Relaxed structures from a DFT study of these cases:
- MoO2Cl2 adsorbed on a full inhibitor layer of (dimethylamino)trimethylsilane (bound by SiMe3(NMe2) → SiC5H14N* + ½ H2; 1.9 per nm²) on bare cubic TaN(100), distorted
- the reaction MoO2Cl2 → MoO2Cl* + Cl* at a full inhibitor layer of (dimethylamino)trimethylsilane (bound by SiMe3(NMe2) → SiC5H14N* + ½ H2; 1.9 per nm²) on bare cubic TaN(100), distorted
- MoO2Cl2 adsorbed on a full inhibitor layer of (dimethylamino)trimethylsilane (bound by SiMe3(NMe2) → SiC5H14N* + ½ H2; 1.9 per nm²), less one molecule per cell, on bare cubic TaN(100), distorted

They can include metastable forms and reference structures, such as a clean host or a free molecule. Learned potentials proposed many of the starting structures, and made any amorphous part.

A slab (C10Cl2H28MoN50O2Si2Ta48), relaxed in r2SCAN+rVV10 with the first 32 atoms held:
143
Lattice="12.4087 0 0 0 12.4087 0 0 0 22.5" pbc="T T F"
N 0 0 6
N 3.102 0 6
N 6.204 0 6
N 9.306 0 6
Ta 1.551 1.551 6
Ta 4.653 1.551 6
Ta 7.755 1.551 6
Ta 10.858 1.551 6
N 0 3.102 6
N 3.102 3.102 6
N 6.204 3.102 6
N 9.306 3.102 6
Ta 1.551 4.653 6
Ta 4.653 4.653 6
Ta 7.755 4.653 6
Ta 10.858 4.653 6
N 0 6.204 6
N 3.102 6.204 6
N 6.204 6.204 6
N 9.306 6.204 6
Ta 1.551 7.755 6
Ta 4.653 7.755 6
Ta 7.755 7.755 6
Ta 10.858 7.755 6
N 0 9.306 6
N 3.102 9.306 6
N 6.204 9.306 6
N 9.306 9.306 6
Ta 1.551 10.858 6
Ta 4.653 10.858 6
Ta 7.755 10.858 6
Ta 10.858 10.858 6
N 4.632 1.353 8.066
N 10.914 1.367 8.074
N 7.724 1.748 8.113
Ta 3.249 3.094 8.128
N 7.74 4.451 8.145
N 4.58 4.832 8.091
N 10.88 4.82 8.051
Ta 2.856 6.217 8.132
Ta 9.142 6.177 8.13
N 4.595 7.596 8.086
N 10.802 7.566 8.13
N 7.769 7.91 8.119
N 1.574 7.966 8.065
N 1.541 10.63 8.066
N 7.775 10.714 8.073
N 10.848 11.036 8.095
N 4.67 11.055 8.069
Ta 0.194 12.394 8.141
Ta 2.915 12.378 8.131
Ta 9.17 0.033 8.155
N 1.557 1.697 8.199
Ta 6.035 3.109 8.209
Ta 9.459 3.081 8.231
Ta 12.302 3.088 8.161
N 1.525 4.507 8.201
Ta 6.277 6.191 8.192
Ta 0.169 6.254 8.167
Ta 3.288 9.333 8.18
Ta 6.058 9.34 8.238
Ta 9.458 9.309 8.152
Ta 12.266 9.25 8.297
Ta 6.354 12.384 8.281
Ta 10.739 4.591 10.148
Ta 1.513 10.898 10.142
Ta 7.691 1.527 10.204
Ta 10.681 1.541 10.249
Ta 4.704 1.617 10.164
Ta 7.622 4.722 10.241
Ta 4.765 4.758 10.211
Ta 7.633 7.616 10.23
Ta 4.791 7.691 10.2
Ta 10.921 10.734 10.188
N 3.096 0.003 10.319
N 3.184 3.142 10.34
N 3.108 6.217 10.331
Ta 10.934 7.817 10.327
Ta 4.71 10.796 10.297
N 12.394 0.045 10.355
N 12.391 6.113 10.366
N 9.279 6.217 10.393
Ta 1.47 7.784 10.401
N 3.117 9.273 10.375
N 9.287 9.296 10.371
Ta 7.684 10.978 10.435
N 9.312 12.354 10.418
N 6.097 0.053 10.533
Ta 1.508 1.638 10.545
N 9.177 3.145 10.497
N 12.252 3.105 10.455
N 6.289 9.289 10.505
N 6.214 3.116 10.582
Ta 1.542 4.517 10.646
N 0.06 9.367 10.584
N 6.185 6.197 10.939
O 1.74 1.6 12.452
Mo 0.525 3.094 12.522
O 1.825 4.567 12.525
H 4.584 1.222 12.638
H 10.192 5.57 12.598
C 1.413 7.78 12.621
H 4.19 8.577 12.566
N 10.87 7.59 12.683
H 2.541 10.442 12.689
H 11.105 10.525 12.714
N 4.641 10.656 12.654
C 7.574 11.169 12.663
Cl 10.836 1.59 12.768
H 8.76 7.521 12.842
H 11.956 5.778 12.873
H 5.889 8.959 12.949
H 3.093 12.117 12.9
H 6.256 1.721 12.991
H 1.625 6.775 13.009
H 2.239 8.405 12.98
H 9.458 9.144 12.967
H 8.337 11.887 12.999
C 10.965 6.166 13.1
C 4.856 9.259 13.111
H 7.853 10.216 13.13
H 0.362 10.903 13.132
C 3.305 11.08 13.148
C 9.6 8.105 13.241
C 5.443 1.065 13.31
C 11.924 10.269 13.406
Si 5.973 11.669 13.43
Si 12.316 8.42 13.464
H 10.804 6.057 14.175
H 4.609 9.155 14.172
H 3.229 10.945 14.233
H 5.099 1.426 14.283
H 9.581 8.001 14.331
H 11.578 10.613 14.385
Cl 0.115 3.647 14.816
C 12.331 7.955 15.277
C 5.962 11.265 15.261
H 0.19 6.908 15.431
H 6.309 10.254 15.479
H 4.99 11.41 15.739
H 6.66 11.953 15.748
H 11.395 8.16 15.802
H 0.694 8.561 15.762

A slab (C10Cl2H28MoN50O2Si2Ta48), relaxed in r2SCAN+rVV10 with the first 32 atoms held:
143
Lattice="12.4087 0 0 0 12.4087 0 0 0 22.5" pbc="T T F"
N 0 0 6
N 3.102 0 6
N 6.204 0 6
N 9.306 0 6
Ta 1.551 1.551 6
Ta 4.653 1.551 6
Ta 7.755 1.551 6
Ta 10.858 1.551 6
N 0 3.102 6
N 3.102 3.102 6
N 6.204 3.102 6
N 9.306 3.102 6
Ta 1.551 4.653 6
Ta 4.653 4.653 6
Ta 7.755 4.653 6
Ta 10.858 4.653 6
N 0 6.204 6
N 3.102 6.204 6
N 6.204 6.204 6
N 9.306 6.204 6
Ta 1.551 7.755 6
Ta 4.653 7.755 6
Ta 7.755 7.755 6
Ta 10.858 7.755 6
N 0 9.306 6
N 3.102 9.306 6
N 6.204 9.306 6
N 9.306 9.306 6
Ta 1.551 10.858 6
Ta 4.653 10.858 6
Ta 7.755 10.858 6
Ta 10.858 10.858 6
N 1.506 10.62 8.046
Ta 9.17 0.036 8.128
N 4.627 1.351 8.09
N 7.752 1.744 8.086
Ta 3.263 3.091 8.139
Ta 9.497 3.093 8.119
N 1.556 4.467 8.079
N 4.613 4.823 8.11
N 10.829 4.833 8.052
Ta 9.158 6.242 8.124
N 4.604 7.607 8.097
N 10.869 7.554 8.115
N 1.546 7.914 8.082
N 7.741 7.948 8.11
N 7.788 10.712 8.089
N 10.848 11.024 8.066
N 4.681 11.057 8.075
Ta 0.177 12.403 8.134
N 10.881 1.384 8.205
N 1.577 1.693 8.155
Ta 6.054 3.108 8.21
Ta 12.242 3.087 8.153
N 7.783 4.488 8.15
Ta 2.904 6.2 8.197
Ta 6.295 6.201 8.207
Ta 3.276 9.325 8.165
Ta 9.464 9.295 8.15
Ta 6.068 9.355 8.224
Ta 2.93 12.349 8.155
Ta 0.14 6.177 8.322
Ta 12.249 9.236 8.276
Ta 6.36 12.382 8.282
Ta 1.577 10.897 10.118
Ta 7.732 1.477 10.165
Ta 4.76 1.645 10.176
Ta 4.795 4.758 10.23
Ta 7.625 4.765 10.249
Ta 7.662 7.638 10.212
Ta 4.791 7.662 10.214
Ta 10.897 10.716 10.164
N 3.146 3.116 10.34
N 9.261 3.074 10.317
Ta 10.947 4.441 10.33
Ta 1.638 4.805 10.291
Ta 10.937 7.743 10.345
N 9.268 9.285 10.35
Ta 4.697 10.868 10.303
N 9.305 12.366 10.333
N 12.391 12.375 10.35
N 3.118 0.049 10.386
N 0.169 3.085 10.354
N 9.304 6.154 10.371
Ta 1.451 7.805 10.447
N 3.113 9.285 10.365
Ta 7.624 10.934 10.423
Ta 1.536 1.495 10.532
N 3.165 6.267 10.465
N 6.239 9.273 10.508
N 0.056 9.368 10.522
N 6.126 0.077 10.558
Ta 10.883 1.545 10.595
N 6.269 3.135 10.564
N 12.343 6.133 10.554
N 6.224 6.221 10.968
O 1.342 1.563 12.382
O 10.775 1.318 12.466
Mo 12.114 2.758 12.453
H 4.649 1.327 12.64
H 4.127 8.677 12.589
H 10.986 10.714 12.551
N 10.809 7.762 12.689
C 1.359 7.965 12.665
H 2.508 10.607 12.692
N 4.618 10.746 12.668
C 7.552 11.166 12.654
Cl 1.595 4.526 12.788
H 10.1 5.762 12.758
H 8.698 7.716 12.818
H 9.403 9.339 12.835
H 0.256 11.127 12.902
H 8.346 11.871 12.946
H 3.121 12.25 12.942
H 6.331 1.773 13.004
H 11.843 5.935 13.041
H 2.176 8.615 12.995
H 5.832 9.025 12.963
H 1.553 6.997 13.139
C 4.806 9.345 13.131
C 10.87 6.377 13.228
C 9.537 8.325 13.184
H 7.797 10.227 13.162
C 11.835 10.495 13.226
C 3.298 11.202 13.167
C 5.498 1.139 13.317
Si 12.235 8.653 13.418
Si 5.98 11.729 13.43
H 4.567 9.255 14.195
H 11.492 10.906 14.181
H 3.212 11.043 14.247
H 5.161 1.505 14.292
H 10.68 6.379 14.304
H 9.498 8.297 14.279
Cl 11.079 3.496 14.406
C 12.223 8.349 15.267
C 5.968 11.337 15.265
H 0.083 7.322 15.52
H 6.291 10.32 15.489
H 0.575 9 15.711
H 5.002 11.508 15.746
H 6.684 12.012 15.743
H 11.277 8.592 15.756

A slab (C10Cl2H28MoN50O2Si2Ta48), relaxed in r2SCAN+rVV10 with the first 32 atoms held:
143
Lattice="12.4087 0 0 0 12.4087 0 0 0 22.5" pbc="T T F"
N 0 0 6
N 3.102 0 6
N 6.204 0 6
N 9.306 0 6
Ta 1.551 1.551 6
Ta 4.653 1.551 6
Ta 7.755 1.551 6
Ta 10.858 1.551 6
N 0 3.102 6
N 3.102 3.102 6
N 6.204 3.102 6
N 9.306 3.102 6
Ta 1.551 4.653 6
Ta 4.653 4.653 6
Ta 7.755 4.653 6
Ta 10.858 4.653 6
N 0 6.204 6
N 3.102 6.204 6
N 6.204 6.204 6
N 9.306 6.204 6
Ta 1.551 7.755 6
Ta 4.653 7.755 6
Ta 7.755 7.755 6
Ta 10.858 7.755 6
N 0 9.306 6
N 3.102 9.306 6
N 6.204 9.306 6
N 9.306 9.306 6
Ta 1.551 10.858 6
Ta 4.653 10.858 6
Ta 7.755 10.858 6
Ta 10.858 10.858 6
N 4.65 1.334 8.084
N 10.852 1.38 8.139
N 7.772 1.697 8.109
Ta 3.291 3.079 8.125
Ta 9.473 3.095 8.13
N 1.59 4.479 8.098
N 4.587 4.827 8.112
N 10.859 4.808 8.101
Ta 9.139 6.201 8.094
N 4.586 7.588 8.088
N 10.81 7.59 8.12
N 7.746 7.916 8.118
N 1.55 7.956 8.079
N 1.513 10.652 8.058
N 7.712 10.682 8.1
N 4.663 11.049 8.087
N 10.891 11.016 8.074
Ta 2.912 12.374 8.138
Ta 9.158 12.359 8.108
Ta 0.168 0.028 8.152
N 1.613 1.698 8.161
Ta 6.059 3.095 8.215
N 7.762 4.463 8.163
Ta 0.141 6.226 8.223
Ta 2.86 6.235 8.156
Ta 6.273 6.18 8.213
Ta 3.277 9.333 8.167
Ta 6.035 9.33 8.242
Ta 9.42 9.342 8.167
Ta 12.37 3.061 8.285
Ta 12.268 9.245 8.314
Ta 6.335 12.356 8.316
Ta 1.508 10.92 10.141
Ta 7.694 1.463 10.191
Ta 4.722 1.623 10.174
Ta 10.932 4.548 10.214
Ta 4.777 4.738 10.23
Ta 7.622 7.615 10.218
Ta 4.776 7.654 10.201
Ta 10.873 10.734 10.177
N 3.068 0.036 10.314
Ta 10.972 1.629 10.335
N 3.157 3.113 10.32
N 9.278 3.1 10.349
Ta 1.48 4.575 10.333
Ta 7.615 4.743 10.251
N 3.099 6.197 10.326
N 9.29 6.175 10.323
Ta 10.936 7.793 10.334
Ta 4.735 10.829 10.317
N 9.333 12.407 10.303
Ta 1.434 7.822 10.42
N 3.108 9.284 10.353
N 9.257 9.273 10.377
Ta 7.65 10.951 10.438
N 12.386 12.393 10.389
N 12.373 6.171 10.48
N 6.257 9.266 10.511
N 6.1 0.064 10.585
Ta 1.464 1.641 10.561
N 6.257 3.106 10.578
N 0.032 9.392 10.594
N 6.184 6.197 10.955
N 12.224 3.287 11.195
O 1.568 1.496 12.456
H 10.226 5.526 12.586
C 1.389 7.906 12.645
H 4.131 8.636 12.575
H 4.7 1.286 12.724
N 10.841 7.56 12.692
H 10.98 10.503 12.706
H 2.542 10.574 12.69
N 4.654 10.696 12.672
C 7.599 11.128 12.666
Cl 2.078 4.541 12.844
H 8.734 7.42 12.827
Cl 10.73 1.258 12.854
H 11.972 5.772 12.917
H 9.378 9.069 12.937
H 3.161 12.216 12.905
H 2.142 8.639 12.954
H 5.839 8.955 12.97
H 8.384 11.83 12.985
H 6.392 1.7 13.053
Mo 0.261 2.838 13.09
C 10.968 6.14 13.114
H 1.708 6.957 13.087
C 4.815 9.291 13.127
H 7.862 10.168 13.128
H 0.221 10.93 13.135
C 9.549 8.039 13.228
C 3.334 11.174 13.156
C 5.558 1.074 13.381
C 11.798 10.276 13.408
Si 12.25 8.447 13.473
Si 6.021 11.659 13.453
H 10.766 6.029 14.182
H 4.561 9.195 14.187
H 3.244 11.039 14.24
H 9.518 7.95 14.319
H 5.254 1.428 14.37
H 11.431 10.62 14.379
O 12.082 3.519 14.523
C 12.269 7.978 15.288
C 6.006 11.219 15.278
H 0.162 6.941 15.445
H 6.33 10.196 15.476
H 11.32 8.146 15.804
H 0.605 8.609 15.782
H 5.039 11.376 15.763
H 6.721 11.882 15.775

A slab (C10Cl2H28MoN50O2Si2Ta48), relaxed in r2SCAN+rVV10 with the first 32 atoms held:
143
Lattice="12.4087 0 0 0 12.4087 0 0 0 22.5" pbc="T T F"
N 0 0 6
N 3.102 0 6
N 6.204 0 6
N 9.306 0 6
Ta 1.551 1.551 6
Ta 4.653 1.551 6
Ta 7.755 1.551 6
Ta 10.858 1.551 6
N 0 3.102 6
N 3.102 3.102 6
N 6.204 3.102 6
N 9.306 3.102 6
Ta 1.551 4.653 6
Ta 4.653 4.653 6
Ta 7.755 4.653 6
Ta 10.858 4.653 6
N 0 6.204 6
N 3.102 6.204 6
N 6.204 6.204 6
N 9.306 6.204 6
Ta 1.551 7.755 6
Ta 4.653 7.755 6
Ta 7.755 7.755 6
Ta 10.858 7.755 6
N 0 9.306 6
N 3.102 9.306 6
N 6.204 9.306 6
N 9.306 9.306 6
Ta 1.551 10.858 6
Ta 4.653 10.858 6
Ta 7.755 10.858 6
Ta 10.858 10.858 6
N 4.644 1.345 8.085
N 10.86 1.383 8.138
N 7.754 1.731 8.107
Ta 3.288 3.091 8.126
Ta 9.473 3.088 8.133
N 1.589 4.482 8.096
N 4.584 4.841 8.111
N 10.854 4.806 8.1
Ta 9.138 6.214 8.096
N 4.588 7.609 8.088
N 10.823 7.57 8.122
N 7.74 7.925 8.119
N 1.544 7.96 8.082
N 1.504 10.652 8.053
N 7.742 10.696 8.098
N 10.851 11.024 8.075
N 4.671 11.056 8.085
Ta 2.916 12.37 8.142
Ta 9.141 12.404 8.108
Ta 0.158 0.024 8.157
N 1.612 1.691 8.157
Ta 6.056 3.111 8.214
N 7.765 4.475 8.157
Ta 0.144 6.223 8.236
Ta 2.861 6.24 8.151
Ta 6.272 6.193 8.212
Ta 3.268 9.346 8.168
Ta 9.435 9.312 8.156
Ta 12.371 3.06 8.285
Ta 6.046 9.347 8.252
Ta 12.252 9.251 8.296
Ta 6.339 12.373 8.303
Ta 1.523 10.933 10.137
Ta 7.692 1.481 10.188
Ta 4.721 1.632 10.174
Ta 10.93 4.555 10.213
Ta 4.772 4.746 10.227
Ta 7.613 4.747 10.249
Ta 7.628 7.625 10.217
Ta 4.779 7.673 10.202
Ta 10.892 10.736 10.174
N 3.072 0.048 10.318
N 9.327 0.003 10.297
Ta 10.964 1.629 10.334
N 3.154 3.119 10.32
Ta 1.478 4.581 10.333
N 3.101 6.209 10.324
N 9.289 6.179 10.325
Ta 10.936 7.792 10.33
Ta 4.733 10.833 10.316
N 9.274 3.109 10.35
Ta 1.436 7.815 10.419
N 3.108 9.29 10.357
N 9.264 9.289 10.366
Ta 7.649 10.962 10.431
N 12.383 12.393 10.398
N 12.371 6.172 10.492
N 6.263 9.276 10.52
N 6.099 0.072 10.573
Ta 1.461 1.643 10.558
N 6.252 3.119 10.584
N 0.048 9.387 10.566
N 6.183 6.207 10.95
N 12.224 3.291 11.188
O 1.565 1.501 12.454
H 10.227 5.538 12.6
C 1.382 7.913 12.645
H 4.136 8.642 12.579
H 4.685 1.291 12.708
N 10.836 7.575 12.69
H 10.96 10.511 12.66
H 2.54 10.573 12.692
N 4.651 10.705 12.671
C 7.596 11.149 12.661
Cl 2.084 4.549 12.843
H 8.73 7.426 12.826
Cl 10.728 1.271 12.855
H 11.97 5.79 12.927
H 9.364 9.079 12.918
H 3.152 12.219 12.902
H 6.371 1.719 13.047
H 2.144 8.635 12.957
H 5.843 8.969 12.97
H 8.375 11.86 12.973
Mo 0.266 2.851 13.084
C 10.967 6.159 13.123
H 1.683 6.963 13.095
C 4.819 9.301 13.129
H 7.867 10.196 13.13
H 0.203 10.956 13.081
C 9.541 8.054 13.22
C 3.33 11.177 13.156
C 5.541 1.087 13.37
C 11.784 10.301 13.362
Si 6.015 11.674 13.447
Si 12.241 8.473 13.46
H 10.765 6.056 14.192
H 4.566 9.206 14.189
H 3.241 11.044 14.24
H 9.509 7.975 14.312
H 11.412 10.659 14.327
H 5.227 1.44 14.356
O 12.084 3.532 14.516
C 12.255 8.04 15.283
C 6.005 11.24 15.274
H 0.147 7.006 15.461
H 6.335 10.22 15.474
H 11.305 8.22 15.793
H 0.591 8.68 15.767
H 5.037 11.392 15.758
H 6.715 11.909 15.769

A slab (C10Cl2H28MoN50O2Si2Ta48), relaxed in r2SCAN+rVV10 with the first 32 atoms held:
143
Lattice="12.4087 0 0 0 12.4087 0 0 0 22.5" pbc="T T F"
N 0 0 6
N 3.102 0 6
N 6.204 0 6
N 9.306 0 6
Ta 1.551 1.551 6
Ta 4.653 1.551 6
Ta 7.755 1.551 6
Ta 10.858 1.551 6
N 0 3.102 6
N 3.102 3.102 6
N 6.204 3.102 6
N 9.306 3.102 6
Ta 1.551 4.653 6
Ta 4.653 4.653 6
Ta 7.755 4.653 6
Ta 10.858 4.653 6
N 0 6.204 6
N 3.102 6.204 6
N 6.204 6.204 6
N 9.306 6.204 6
Ta 1.551 7.755 6
Ta 4.653 7.755 6
Ta 7.755 7.755 6
Ta 10.858 7.755 6
N 0 9.306 6
N 3.102 9.306 6
N 6.204 9.306 6
N 9.306 9.306 6
Ta 1.551 10.858 6
Ta 4.653 10.858 6
Ta 7.755 10.858 6
Ta 10.858 10.858 6
N 4.629 1.354 8.066
N 10.908 1.367 8.074
N 7.729 1.75 8.111
Ta 3.248 3.094 8.128
N 7.736 4.452 8.144
N 4.579 4.832 8.092
N 10.885 4.82 8.051
Ta 2.855 6.218 8.132
Ta 9.142 6.174 8.13
N 4.592 7.598 8.086
N 10.8 7.566 8.13
N 7.77 7.908 8.119
N 1.575 7.967 8.065
N 1.536 10.631 8.066
N 7.771 10.712 8.073
N 10.849 11.036 8.095
N 4.674 11.055 8.067
Ta 0.194 12.397 8.14
Ta 2.916 12.376 8.131
Ta 9.168 0.03 8.155
N 1.559 1.696 8.198
Ta 6.035 3.109 8.209
Ta 9.459 3.085 8.232
Ta 12.301 3.085 8.163
N 1.524 4.507 8.2
Ta 6.275 6.192 8.191
Ta 0.17 6.255 8.166
Ta 3.285 9.337 8.184
Ta 6.057 9.339 8.238
Ta 9.457 9.31 8.153
Ta 12.264 9.25 8.297
Ta 6.356 12.386 8.276
Ta 10.733 4.595 10.148
Ta 1.513 10.899 10.142
Ta 7.691 1.529 10.201
Ta 10.678 1.543 10.249
Ta 4.705 1.616 10.163
Ta 7.62 4.722 10.24
Ta 4.764 4.758 10.211
Ta 7.63 7.617 10.23
Ta 4.79 7.688 10.201
Ta 10.919 10.734 10.188
N 3.097 0.002 10.318
N 3.185 3.143 10.338
N 3.107 6.217 10.331
Ta 10.933 7.817 10.326
Ta 4.705 10.792 10.296
N 12.392 0.045 10.354
N 12.39 6.113 10.366
N 9.276 6.22 10.394
Ta 1.47 7.787 10.401
N 3.114 9.27 10.379
N 9.285 9.296 10.372
Ta 7.684 10.978 10.433
N 9.309 12.355 10.418
N 6.096 0.05 10.526
Ta 1.509 1.638 10.542
N 9.174 3.148 10.498
N 12.249 3.108 10.457
N 6.286 9.289 10.505
N 6.213 3.116 10.583
Ta 1.541 4.517 10.644
N 0.058 9.368 10.584
N 6.184 6.197 10.944
O 1.748 1.599 12.449
Mo 0.53 3.089 12.52
O 1.826 4.565 12.523
H 4.58 1.22 12.633
H 10.196 5.564 12.594
C 1.411 7.78 12.621
H 4.188 8.575 12.568
N 10.869 7.585 12.683
H 2.538 10.44 12.691
H 11.1 10.52 12.714
N 4.638 10.654 12.654
C 7.572 11.17 12.661
Cl 10.836 1.595 12.768
H 8.759 7.511 12.84
H 11.96 5.775 12.871
H 5.887 8.957 12.949
H 3.09 12.115 12.9
H 6.252 1.72 12.987
H 1.622 6.774 13.007
H 2.237 8.403 12.983
H 9.454 9.136 12.969
H 8.334 11.888 12.998
C 10.968 6.16 13.097
C 4.854 9.258 13.112
H 7.851 10.217 13.128
H 0.356 10.901 13.134
C 3.303 11.078 13.148
C 9.597 8.096 13.24
C 5.439 1.064 13.306
C 11.919 10.266 13.407
Si 5.971 11.669 13.427
Si 12.313 8.418 13.464
H 10.805 6.049 14.172
H 4.609 9.154 14.173
H 3.227 10.944 14.233
H 5.093 1.426 14.278
H 9.578 7.99 14.331
H 11.572 10.609 14.386
Cl 0.124 3.64 14.816
C 12.329 7.954 15.277
C 5.961 11.267 15.259
H 0.193 6.908 15.433
H 6.308 10.257 15.478
H 4.989 11.412 15.738
H 6.658 11.956 15.745
H 11.391 8.155 15.802
H 0.688 8.565 15.763

A slab (C10Cl2H28MoN50O2Si2Ta48), relaxed in r2SCAN+rVV10 with the first 32 atoms held:
143
Lattice="12.4087 0 0 0 12.4087 0 0 0 22.5" pbc="T T F"
N 0 0 6
N 3.102 0 6
N 6.204 0 6
N 9.306 0 6
Ta 1.551 1.551 6
Ta 4.653 1.551 6
Ta 7.755 1.551 6
Ta 10.858 1.551 6
N 0 3.102 6
N 3.102 3.102 6
N 6.204 3.102 6
N 9.306 3.102 6
Ta 1.551 4.653 6
Ta 4.653 4.653 6
Ta 7.755 4.653 6
Ta 10.858 4.653 6
N 0 6.204 6
N 3.102 6.204 6
N 6.204 6.204 6
N 9.306 6.204 6
Ta 1.551 7.755 6
Ta 4.653 7.755 6
Ta 7.755 7.755 6
Ta 10.858 7.755 6
N 0 9.306 6
N 3.102 9.306 6
N 6.204 9.306 6
N 9.306 9.306 6
Ta 1.551 10.858 6
Ta 4.653 10.858 6
Ta 7.755 10.858 6
Ta 10.858 10.858 6
N 4.636 1.349 8.063
N 1.612 1.728 8.107
N 7.783 1.71 8.082
Ta 3.329 3.125 8.114
Ta 9.487 3.112 8.118
N 1.609 4.503 8.091
N 10.885 4.826 8.105
Ta 6.434 6.151 8.073
Ta 9.155 6.209 8.119
N 4.725 7.556 8.052
N 10.876 7.581 8.123
N 1.53 7.937 8.056
N 7.744 7.912 8.118
N 1.564 10.643 8.105
N 7.755 10.677 8.081
N 4.613 11.027 8.108
N 10.843 11.018 8.1
Ta 2.905 12.373 8.133
Ta 9.145 12.383 8.138
N 10.843 1.37 8.167
Ta 6.057 3.102 8.171
Ta 12.331 3.088 8.213
N 7.807 4.463 8.184
N 4.687 4.83 8.21
Ta 2.965 6.229 8.176
Ta 3.259 9.257 8.196
Ta 6.056 9.335 8.224
Ta 9.449 9.294 8.15
Ta 0.132 12.403 8.191
Ta 0.17 6.237 8.252
Ta 12.271 9.269 8.309
Ta 6.338 12.36 8.285
Ta 4.681 1.618 10.146
Ta 7.76 1.433 10.168
Ta 1.44 1.596 10.216
Ta 10.967 4.511 10.203
Ta 1.453 4.569 10.206
Ta 4.592 7.89 10.156
Ta 10.923 10.788 10.204
Ta 1.485 10.938 10.194
Ta 11.013 1.605 10.256
N 3.105 3.094 10.337
N 9.355 6.166 10.29
N 6.21 6.299 10.251
Ta 4.763 10.875 10.331
N 3.077 0.046 10.371
N 9.368 0.003 10.369
N 9.338 3.049 10.368
N 6.234 3.055 10.414
N 3.131 6.165 10.369
Ta 1.534 7.753 10.398
Ta 7.846 7.767 10.412
Ta 11.027 7.788 10.379
N 6.257 9.283 10.439
N 9.319 9.297 10.401
N 3.082 9.407 10.425
Ta 7.661 10.943 10.417
Ta 4.765 4.744 10.525
N 12.39 6.141 10.526
N 6.134 0.094 10.558
Ta 7.679 4.617 10.55
N 0.093 9.375 10.638
N 12.377 12.401 10.646
N 0.036 3.096 10.888
O 7.593 7.529 12.263
Mo 6.401 5.935 12.371
O 7.764 4.544 12.462
H 4.295 8.619 12.511
C 1.633 7.482 12.592
C 7.679 11.099 12.631
H 4.847 1.264 12.74
H 9.64 6.146 12.715
N 4.758 10.697 12.67
H 1.744 6.408 12.801
N 11.037 7.76 12.762
H 2.667 10.482 12.794
Cl 4.554 4.348 12.906
H 8.484 11.785 12.933
H 3.232 12.158 12.935
H 11.342 5.661 12.962
H 2.535 7.94 13.014
H 5.992 8.976 12.95
H 10.279 9.74 12.977
H 7.947 10.12 13.042
H 6.527 1.682 13.066
H 9.065 8.444 13.114
C 4.959 9.285 13.088
H 0.297 10.612 13.094
C 10.577 6.405 13.202
C 3.448 11.127 13.207
C 5.698 1.05 13.4
C 10.08 8.737 13.356
Si 6.136 11.632 13.469
Si 0.237 8.116 13.593
C 0.329 9.952 13.964
H 4.685 9.135 14.136
H 10.405 6.388 14.28
H 3.422 11.024 14.297
H 5.405 1.42 14.387
H 10.173 8.753 14.448
H 1.269 10.131 14.491
H 11.94 10.259 14.643
Cl 6.285 6.496 14.711
H 0.23 6.214 15.229
C 0.193 7.302 15.282
C 6.139 11.145 15.277
H 6.431 10.104 15.431
H 1.093 7.627 15.814
H 5.19 11.319 15.79
H 6.886 11.768 15.778
H 11.743 7.586 15.895
